DFT-r2SCAN predicts that GePt8Si7 (Pm, #6) has a mean distance from the Pt site to its 10 nearest neighbours of 2.691 Å.